Calculated properties

KTaO3 [Pm-3m]; r2SCAN-L; effective mass of electrons: 0.43 m_0; vs measured: electron mass = 0.69 m_e (perovskite)
C4H16B5NO11 [P1, no. 1], (001) plane strained biaxially by +0.75%; HSE12; effective mass of electrons: 0.72 m_0